Computed values

- CuPt-ordered In₂SbAs (R3m), (112̄6) surface plane: r²SCAN+rVV10 surface energy 0.7 J/m2
- MgSi23 (Pm-3n), (110) surface: r²SCAN surface energy 1.2 J/m2
- ZnHf₃N (Cmcm), (011) surface plane: r²SCAN surface energy 2.1 J/m2
- alpha-boron, (101̄1) surface plane: r²SCAN (remark: may be polar) surface energy 2.4 J/m2
- Ag₂P₃ (C2/m), (110) surface plane: r²SCAN surface energy 0.7 J/m2
- Mg₃NF₃ (Pm3̄m), (100) surface plane: r²SCAN surface energy 0.9 J/m2
- Ta2S (Pbcm), (001) surface: r²SCAN surface energy 0.7 J/m2
- Pd4S (P-421c), (112) surface: RPBE surface energy 0.7 J/m2
- Cu2InBSe4 (I-42m), (102) surface: r²SCAN surface energy 0.3 J/m2
- AuFe₇ (Im3̄m), (211) surface plane: r²SCAN surface energy 2.2 J/m2
- Mn₆HoGe₆ (P6/mmm), (0001) surface plane: r²SCAN surface energy 1.6 J/m2
- Ga2SbP (I-42d), (101) surface: r²SCAN+rVV10 surface energy 1.0 J/m2
- Al₃Pt₂ (P3̄m1), (011̄1) surface plane: r²SCAN+rVV10 surface energy 1.6 J/m2
- Ba5Pd2 (C2/c), (111) surface: r²SCAN surface energy 0.4 J/m2
- LaScSe3 (Pnma), (100) surface: r²SCAN+rVV10 surface energy 0.6 J/m2
- Bi₂InNa₃ (P2₁/c), (100) surface plane: r²SCAN+rVV10 surface energy 0.5 J/m2